Simulation summary

HSE06 ΔSCF on r2SCAN+rVV10 geometries run on α-cristobalite SiO2 (101) with silanol number αOH = 4.9 nm⁻² (single silanols), F atom (in F4P; bonded to P; F-P 1.60 Å; one of 2 alike) of reacted PF5 (split into F4HOP (with OH from the slab, with no bond to the surface) and F (on Si)), surface concentration Γ = 0.61 nm⁻² (remark: not checked against measurements; other products may be lower) finished: F 1s BE shift (ref. average of the inequivalent P-bonded F atoms in PF5 gas) = -2.23 eV
HSE06 ΔSCF on r2SCAN+rVV10 geometries run on amorphous HfO2 with 6.7 OH per nm², F atom (bonded to Hf of the surface; accepting an H bond from O) of reacted F2 (split into 2 × F (on Hf)), coverage 0.84 per nm² (remark: not checked against measurements; one small patch, and a learned potential made the glass; other products may be lower) finished: F 1s BE shift (reference: F attached to F in F2 vapor) = -7.55 eV
PBEsol ΔSCF on r2SCAN+rVV10 geometries run on amorphous Al2O3 with 7.2 F per nm², F atom (bonded to Al of the surface) of reacted SiF4 (split into F3Si (on Al, F and O) and F (on Al)), coverage 0.90 per nm² (remark: not checked against measurements; one small patch, and a learned potential made the glass; the surface is metastable, as it has a lower form; other products may be lower) finished: F 1s core-level shift (CLS) from the line of F bound to Si in gas-phase SiF4 = -3.43 eV